When an ordered monolayer of the phosphonic acid C8H19O3P (R-PO(OH)2 → RPO3H* + ½ H2, R = octyl) on unpassivated θ-TaN(0001), Ta-terminated (3.84 molecules/nm², 2 per cell) is calculated with rev-vdW-DF2 (remark: a head's P has sunk onto the metal, so it's no plain phosphonate; a packing that reacted further is lower, so the layer may not last; a proton has passed between the heads, so the equation gives their average form), the number of gauche defects in the tails is 0 per cell, the average number of bonds between adsorbate and surface, Nb is 3 per molecule and the average O–Ta bond length (molecule–surface) is 2.12 Å.
When an ordered monolayer of the alcohol C4H10O (R-OH → RO* + H*, R = butyl, H* on a surface anion) on bare (1-102) surface of α-Al₂O₃ (2.74 molecules/nm², 2 per cell) is calculated with rev-vdW-DF2 (remark: protons moved, so the layer isn't quite the equation's product), the number of gauche defects in the tails is 0 per cell, the average number of bonds between adsorbate and surface, Nb is 1 per molecule and the average O–Al bond length (molecule–surface) is 1.87 Å.
We ran rev-vdW-DF2 on an ordered monolayer of the amine C4H11N (R-NH2 → RNH2*, R = butyl) on clean Cu(110) (5.58 molecules/nm², 1 per cell) and found that its number of gauche defects in the tails is 0 per cell, its average number of bonds between adsorbate and surface, Nb is 1 per molecule and its adsorbate–surface N–Cu bond length is 2.11 Å.
We ran rev-vdW-DF2 on an ordered monolayer of the aminosilane C14H16F17NSi (O-H* + R-SiMe2(NMe2) → O-SiMe2R* + HNMe2, R = 1H,1H,2H,2H-perfluorodecyl) on hydroxylated rutile SnO2(110), with 4.7 terminal OH and 4.7 bridging OH per nm² (3.11 molecules per nm², 2 per cell) (remark: sensitive to the slab's thickness) and found that its number of gauche defects in the tails is 0 per cell, its average number of bonds between adsorbate and surface, Nb is 1 per molecule and its average Si–O bond length (molecule–surface) is 1.72 Å.
When an ordered monolayer of the sulfonic acid C10H5F17O3S (R-SO3H → RSO3* + ½ H2, R = 1H,1H,2H,2H-perfluorodecyl) on bare Ru(0001) (2.65 molecules per nm², 1 per cell) is calculated with rev-vdW-DF2, the number of gauche defects in the tails is 0 per cell, the average number of bonds between adsorbate and surface, Nb is 3 per molecule and the average O–Ru bond length (molecule–surface) is 2.23 Å.
We ran rev-vdW-DF2 on an ordered monolayer of the alkyne C12H5F17 (R-C≡CH → RCC* + ½ H2, R = 1H,1H,2H,2H-perfluorodecyl) on clean Ag(111) (3.47 molecules/nm², 1 per cell) and found that its number of gauche defects in the tails is 0 per cell, its average number of bonds between adsorbate and surface, Nb is 3 per molecule and its average C–Ag bond length (molecule–surface) is 2.32 Å.